Calculated properties

1. CHCHCH adsorbed on Si-terminated IrSi(011) (axes b < a < c): RPBE//rev-vdW-DF2 (remark: the same calculation in rev-vdW-DF2 missed its lab check) formation energy w.r.t. CH4(g) + H2(g) 3.82 eV
2. amorphous In-Ga-Zn-O (In:Ga:Zn = 2:1:1), In atom (bonded to 5 O; 3.30 Å from the defect) at interstitial H (charge +1; as a hydroxyl; nearest metals Zn at 2.5 Å, In at 2.7 Å, In at 2.8 Å, In at 3.2 Å and In at 3.2 Å): HSE06 on r2SCAN geometries (remark: such values missed their lab check, which had only other elements; a learned potential made the glass) indium-115 quadrupolar coupling C_Q 223 MHz
3. amorphous Ga2O3 containing one interstitial O2 molecule, at a site beside a void where it rests at charge 0 as a triplet O2 molecule, with O bonded to no metal, and O bonded to no metal, Fermi level at the conduction band minimum, against O2 gas: DFT-r2SCAN (remark: a learned potential made the glass; not checked against measurements, and a related check on crystals missed; without dispersion; one site in one model) energy required to form the defect in charge state 0 0.26 eV, energy required to form the defect in charge state -1 -0.71 eV, energy required to form the defect in charge state -2 -1.61 eV
4. reaction TiI* → Ti* + I* on Si-terminated C54-TiSi2(111) precovered with 8.8 Si per nm², 1.36 nm² cell: rev-vdW-DF2 (remark: this method puts whole depositions too far uphill) reaction energy relative to isolated adsorbed species, without coadsorbate interactions 0.74 eV
5. Cu [Fm-3m, no. 225], coherent twin boundary on (111), under 3% compressive strain along the plane's normal, counting the work against that constant stress: DFT-r2SCAN (remark: rough) excess volume per unit fault area, ΔV/A 0.01 angstrom
6. free pair of neutral fluorine and copper atoms, lowest electronic state found, relative to the separate atoms: scalar-relativistic LDA (remark: not checked against measurements) E_int at R = 0.15 Å 8892.8 eV, E_int at R = 0.2 Å 5038.1 eV, E_int at R = 0.25 Å 3151.8 eV, E_int at R = 0.3 Å 2123.4 eV, E_int at R = 0.35 Å 1444.2 eV, E_int at R = 0.4 Å 984.7 eV
7. bare molybdenum(110), reaction Et2S → C2H5S* + C2H5* (Et2S = diethyl sulfide), 1.12 nm² cell, gas at 10 Pa: transition-state theory on optB88-vdW//r2SCAN+rVV10 (remark: r2SCAN+rVV10 missed its lab check on sticking probabilities; with estimated vibrations) log₁₀ of the net reaction rate per surface site (s⁻¹) at 150 °C, side reactions ignored 4.1, log₁₀ of the net reaction rate per surface site (s⁻¹) at 250 °C, side reactions ignored 4.4, log₁₀ of the net reaction rate per surface site (s⁻¹) at 350 °C, side reactions ignored 4.3, log₁₀ of the net reaction rate per surface site (s⁻¹) at 450 °C, side reactions ignored 4.3
8. wurtzite AlN with 16.7% Ga and 16.7% La on the cation sublattice, stress-free, one quasi-random Al32Ga8La8N48 cell, single domain: DFT (LDA) (remark: the same calculation in r2SCAN+rVV10 missed its lab check) d33 6.6 pm/V, d31 -3.2 pm/V, d15 -7.8 pm/V, clamped-film piezoelectric coefficient d33,f along c 4.34 pm/V
9. the gas-phase reaction Y(NMe2)3 + NH3 → Y(NH2)(NMe2)2 + HNMe2: CCSD(T)//PBE0-D3(BJ) (remark: not checked against measurements) ΔH_rxn at 298 K -0.6 kJ mol⁻¹
10. Si(100)-(2×1), with one H on each dimer atom, etch step (*Si)2(*SiH)SiF + HF(g) → (*Si)(*SiH)SiF2 + *SiH (HF breaking the Si-Si back bond; biaxially strained by +2%), 1.23 nm² cell: r2SCAN+rVV10 (remark: not checked against measurements) energy of adsorption before reaction (negative = favourable) -0.40 eV, E_rxn (product minus isolated reactants) -0.96 eV
11. ferroelectric orthorhombic (Pca2_1) Hf0.5Zr0.5O2(001) sandwiched between short-circuited Cu(001) electrodes, 8 cation planes thick, ordered alloy, fcc Cu strained to fit the film, abrupt single-domain model, polarization counted from cubic fluorite: r2SCAN+rVV10 (remark: not checked against measurements) out-of-plane electric field Ez inside the film (negative if antiparallel to P) 0.4 MV/cm
12. hydroxylated rutile SnO2(110), with 4.7 terminal OH and 4.7 bridging OH per nm², after replacing 0.8 OH per nm² by F, 1.29 nm² cell: r2SCAN+rVV10 (remark: sensitive to the slab's thickness) mean atoms-in-molecules (AIM) charge by Bader partitioning for added F with Sn coordination number 1 -0.76 e, d(F-Sn), mean for added F bonded to 1 Sn 1.978 angstrom
13. the gas-phase ion-pair formation e⁻ + GeCl3(NEtMe) → GeCl3⁻ + NEtMe⁺ (rearranged) + e⁻: PBE0-D3(BJ)//ωB97X-D3(BJ) (remark: not checked against measurements) thermochemical threshold at 0 K 4.43 eV
14. gas-phase dissociative ionization e⁻ + SnF4(PMe3) → SnF3(PMe3) + F⁺ + 2 e⁻: r2SCAN-D4//ωB97X-D3(BJ) (remark: not checked against measurements) thermochemical threshold at 0 K 22.39 eV
15. aqueous cleavage of the Si-H bond of Si(OSiH3)3-H (a cluster model of silicon's native oxide) by water (helped by F⁻), 3 further explicit waters, etchant at 1 mol/L, associative path: PBE0-D3(BJ)/SMD//B3LYP-D4 (remark: this method missed its lab check) Gibbs energy of activation at 25 °C taken as the largest increase from the reactants or any preceding minimum 88.7 kJ mol⁻¹, log10 of the Eyring rate constant per bond (s⁻¹) at 25 °C and 1 M etchant -2.7
16. H⁺ release from [Ru(C2H3N3)(H2O)5]³⁺ to form [Ru(C2H3N3)(OH)(H2O)4]²⁺ in aqueous solution, ligand, in any protonation state: 1,2,4-triazole: ωB97M-V/SMD//B3LYP-D4 with 12 explicit outer waters (remark: this method missed its lab check; the method's mean absolute error on like measurements is 1.6 log units) ionisation constant pKa at 25 °C -1.2, standard Gibbs free energy of reaction at 25 °C -6.9 kJ mol⁻¹